DFT results

Calculations on a single Ru adatom at an A step (with a square microfacet) of Hf(0001) with DFT-PBEsol yield a first-neighbour Hf distance at the step foot of 2.53 Å and a magnitude of the Hirshfeld spin moment at the step's foot of 0.00 μ_B.